Computed values

With r2SCAN meta-GGA, we obtain for Re2AlGaSi2 in No. 11 (superlattice with 2/2 periodicity) (remark: doubtful) a me* of 0.51 m₀.